Calculated properties

InB₇P₈ (Pmm2, orthorhombic) / r²SCAN+rVV10 / electronic density of states near the Fermi level (within about 0.4 eV): 0.076 states/eV per atom
TaSTe (F-43m, cubic) / r2SCAN (remark: doubtful) / electronic density of states near the Fermi level (within about 0.4 eV): 0.630 states/eV per atom
W₃ReS₄Se₄ (P3m1, trigonal), under 4 GPa / LDA / electronic density of states near the Fermi level (within about 0.4 eV): 0.228 states/eV per atom
Hf₂Zr₃TiN₆ (P3m1, trigonal), (0001) in-plane biaxial strain of -3.6% / PBE / electronic density of states near the Fermi level (within about 0.4 eV): 0.313 states/eV per atom